We ran hybrid DFT (HSE06) on Ga$_{4}$B$_{4}$P$_{5}$TeSb$_{2}$ (P1) (close pair) and found that its computed gap between filled and empty levels is 0.000 eV.
When CeCoGe$_{3}$ (I4mm) is calculated with hybrid DFT (HSE06) (remark: doubtful: the cells may be in different spin or electronic states, so their differences needn't come from the stated change), the density of states within about 0.4 eV of the Fermi level is 0.564 states/eV per atom.
We ran PBEsol+D3 on the (100) ordered AlAs$_{0.6}$Sb$_{0.4}$ surface (Imm2) (8.3 Å film) and found that its electron affinity is 4.19 eV.
We ran HSE06+D3 on a 2D sheet of MgSnAt$_{4}$ (C2/m) (1 layer) and found that its ionization potential is 5.64 eV.